We ran PBEsol on IMg2P (P3m1) and found that its bulk elastic modulus is 25 GPa.